Computed values

RPBE predicts that rhombohedral FeBiO3 in R3c has a computed largest Eg near the Fermi energy of 1.238 eV and a computed E_LUMO − E_HOMO of 1.238 eV.